(010) ordered In0.5Ga0.25Al0.25As0.75P0.25 surface in Cm, 6.2 Å slab / PBE0@PBE / E_vac − E_VBM 5.85 eV
(100) Ge2Si surface in Pmn2_1, slab thickness 8.0 Å, H-passivated / LDA / E_vac − E_VBM 4.69 eV
(100) Bi2O2Se surface in I4/mmm, 7.7 Å slab / PBE / E_vac − E_VBM 5.00 eV [measured: Bi2O2Se (I4/mmm): ionisation energy = 5.1 eV (n-type, valence band level)]
(0001) alpha-quartz O2Si surface in P3_121, 5.5 Å slab / PBE / E_vac − E_VBM 8.23 eV [measured: O2Si (amorphous): ionisation energy = 9.4 eV]
(11-20) ordered Ga0.5Al0.5N surface in P3m1, 4.7 Å slab / PBEsol / E_vac − E_VBM 5.52 eV
(11-20) As2Be2Ca surface in P-3m1, 7.6 Å slab / optB86b-vdW / E_vac − E_VBM 4.23 eV
(010) monoclinic NbO4Y surface, 10.9 Å slab / PBE / E_vac − E_VBM 6.82 eV
(11-20) ordered Ba0.5Sr0.5F2 surface in R-3m, 4.3 Å slab / PBEsol / E_vac − E_VBM 6.55 eV
Sr4As2O in I4/mmm, (100) surface, 9.7 Å film / HSE06@PBE / E_vac − E_VBM 3.04 eV
(10-10) wurtzite InP surface in P6_3mc, 3.6 Å slab / HSE06@PBE / E_vac − E_VBM 5.74 eV [measured: InP (phase not stated): ionisation energy = 5.69 eV (photothreshold)]
PtF4 in Fdd2, (110) surface, 6.8 Å film / PBE / E_vac − E_VBM 8.34 eV
In4Se3S in Pm, sheet, 1 layer / PBEsol+D3(BJ) (remark: doubtful) / E_vac − E_VBM 6.03 eV
4H-S2Sn in P6_3mc, 2D sheet, 2-layer / HSE06@PBE / E_vac − E_VBM 7.27 eV [measured: S2Sn (P-3m1): ionisation energy = 6.44 eV (single crystal, 300 K, slight surface contamination, possible band bending, XPS)]
(001) AlBr4Cs surface in Pnma, 15.4 Å slab / PBE / E_vac − E_VBM 7.01 eV
(10-10) wurtzite AlP surface in P6_3mc, 13.3 Å slab / HSE06@PBE / E_vac − E_VBM 6.14 eV
(100) LaO8TaTi2 surface in I-4m2, 7.1 Å slab / PBE / E_vac − E_VBM 6.81 eV